Simulation summary

## Ca(N3)2 [Fddd]
HSE06 results
calculated band gap: 4.76 eV

## Pd3Ga4 [R-3m]
r2SCAN results
density: 9.01 g/cm3
decomposition energy ΔEd (compound minus competing phases): 53 meV per atom
atomisation energy per atom: 3.89 eV atom⁻¹
N(EF): 0.38 per eV per atom